compound, space group, case, method, K0 [GPa]
ordered Hf₀.₂Ti₀.₈N, No. 139, -, PET-MAD-S 1.6 (machine-learned potential), 243
BaMgAu2Zn, F222, F222 order, PET-OMat-S (machine-learned potential), 47
Mg2Hg2SSe3, P3m1, on the lattice of Mg2Cd2SSe3, DFT (r2SCAN), 55
CrRu₈, No. 139, -, hybrid DFT (HSE06), 345
CsZn4Bi3, P4/mmm, -, PET-OMat-S (machine-learned potential), 18
CsScS2, R-3m, -, MACE-MPA-0 (machine-learned potential), 44
Na3CaYTe4, P-43m, -, DFT (PBEsol), 28
Sr₃Bi₂Se₄Te₂, No. 166, in the Sr₃Bi₂S₄Te₂ lattice, r²SCAN+D3(BJ), 57
SrPdSb₃, No. 107, -, PET-OMat-S (machine-learned potential), 59
Y₂PtZn, No. 123, in the Y₂NiZn lattice, hybrid DFT (HSE06), 100
Cs₃RhClF₅, No. 8, -, DFT (PBEsol), 9
Au₂In₂S₃Te, No. 5, -, DFT (r2SCAN), 23